DFT results

With HSE06, we obtain for Ga substituting for Zn in MgCdZnSe3 (Imm2) (1 in 5) (remark: doubtful: it includes the strain energy of another functional's geometry) a ΔE_sub of 1.55 eV.
With PBEsol, we obtain for Si substituting for Ni in L12 PtNi3 (Pm-3m) (1 in 24) a ΔE_sub of -1.74 eV.
Calculations on the Ni_Ir defect in Y₅Ir₃ (#193) (sublattice concentration 1/12) with r2SCAN yield a ΔE_sub of 1.50 eV.
With r2SCAN, we obtain for the Ta_Ti defect in B11 TiCu (sublattice concentration 1/16) a ΔE_sub of 0.31 eV.
Calculations on the Sn_Ta defect in L12 TaRh₃ (sublattice concentration 1/8) with PET-OMat-S (machine-learned potential) yield a ΔE_sub of 1.25 eV.
Calculations on the Au_Pd defect in CaMgPd₂Si₂ (#164) (sublattice concentration 1/18) with optB86b-vdW (remark: doubtful: it includes the strain energy of another functional's geometry) yield a ΔE_sub of 0.47 eV.
With HSE06, we obtain for Zr substituting for Ga in wolframite-type GaTaO4 (P2/c) (1 in 4) (remark: doubtful: it includes the strain energy of another functional's geometry) a ΔE_sub of -2.58 eV.
With r2SCAN, we obtain for the Zn_Au defect in Au₂AgIn₂Sn (#115) (sublattice concentration 1/8) a ΔE_sub of 0.59 eV.
With r2SCAN, we obtain for Co substituting for Ru in MnRu2As (Fm-3m) (1 in 16) a ΔE_sub of 0.12 eV.
Calculations on Cr substituting for Mn in MnNi3S4 (P-43m) (1 in 4) with LDA (remark: doubtful: it includes the strain energy of another functional's geometry) yield a ΔE_sub of -0.08 eV.
With HSE06, we obtain for the Ge_In defect in MgLaZn₂In (#119) (sublattice concentration 1/5) a ΔE_sub of -0.08 eV.
With vdW-DF-cx, we obtain for the Hf_Nb defect in SrNbIr (#129) (sublattice concentration 1/8) (remark: doubtful: it includes the strain energy of another functional's geometry) a ΔE_sub of -0.88 eV.
Calculations on Pd substituting for Sn in L12 Pt3Sn (Pm-3m) (1 in 8) with HSE06 yield a ΔE_sub of 2.54 eV.
Calculations on the Rh_Zr defect in dizirconium silicide (#140) (sublattice concentration 1/16) with MS1 (remark: doubtful: it includes the strain energy of another functional's geometry) yield a ΔE_sub of 0.75 eV.
With PBEsol, we obtain for Re substituting for Mn in Hf2CrMn3 (R-3m) (1 in 12) a ΔE_sub of -0.15 eV.
Calculations on the Ga_Si defect (site 2 of 3) in beta′-Mg₉Si₅ (sublattice concentration 1/10) with r²SCAN+SOC yield a ΔE_sub of 0.19 eV.
With LDA, we obtain for the As_Ge defect (10-fold site) in HfTi₃Ge₂Si₆ (#5) (sublattice concentration 1/6) (remark: doubtful: it includes the strain energy of another functional's geometry) a ΔE_sub of -0.34 eV.
With LDA, we obtain for Br substituting for Se in a sheet of Bi2S2Se (1 in 7) (remark: doubtful: it includes the strain energy of another functional's geometry) a ΔE_sub of -0.27 eV.
Calculations on the Bi_Ge defect (site 3 of 3) in Sr₂PtCu₃Ge₄ (#21) (sublattice concentration 1/12) with HSE06 (remark: doubtful) yield a ΔE_sub of 0.14 eV.
Calculations on the Sb_W defect in Ta₂WN₃ (#143) (sublattice concentration 1/6) with HSE06 (remark: doubtful) yield a ΔE_sub of 3.11 eV.
Calculations on the As_Sb defect in YGa₂Sb (#123) (sublattice concentration 1/8) with r²SCAN+SOC yield a ΔE_sub of -0.17 eV.
With vdW-DF-cx, we obtain for the Ir_Ti defect in cubic strontium titanium trioxide (sublattice concentration 1/8) (remark: doubtful: it includes the strain energy of another functional's geometry) a ΔE_sub of 7.99 eV.
Calculations on the Ir_Co defect in CoSi₄ (#152) (sublattice concentration 1/6) with r2SCAN yield a ΔE_sub of -0.81 eV.
Calculations on the Cd_Zn defect in ZnIn₂SiO₆ (#148) (sublattice concentration 1/4) with OFR2 (remark: doubtful: it includes the strain energy of another functional's geometry) yield a ΔE_sub of 0.99 eV.
Calculations on Pt substituting for Ni in NbNi2Zn3 (P4/mmm) (1 in 8) with HSE06 yield a ΔE_sub of -0.89 eV.
With rVV10, we obtain for Ge substituting for Se in 2H-NbSe2 (P63/mmc) (1 in 16) a ΔE_sub of 2.34 eV.
With r²SCAN+rVV10, we obtain for the Cl_Se defect (site 4 of 4) in TiSnPt₂Se₈ (#2) (sublattice concentration 1/16) a ΔE_sub of -1.12 eV.
With PBEsol, we obtain for Co substituting for Mo in MoB (C2/c) (1 in 14) a ΔE_sub of 1.03 eV.
Calculations on the Ru_Co defect (4-fold site) in Co₅B₂P (#69) (sublattice concentration 1/20) with SevenNet-0 (machine-learned potential) yield a ΔE_sub of 0.84 eV.
Calculations on the Ag_Cd defect (site 3 of 3) in Rb₂Cd₅As₄ (#63) (sublattice concentration 1/20) with HSE06 yield a ΔE_sub of 1.01 eV.
Calculations on Zn substituting for Al (site 2 of 3) in InAl3P4 (Pm) (1 in 12) with HSE06 (remark: doubtful: it includes the strain energy of another functional's geometry) yield a ΔE_sub of 1.98 eV.
Calculations on the Sc_Cu defect in stannite copper cadmium tin selenide (sublattice concentration 1/10) with HSE06 yield a ΔE_sub of -0.96 eV.